DFT results

B2 VMn by PBEsol => modulus of elasticity in shear 130 GPa, elastic modulus 335 GPa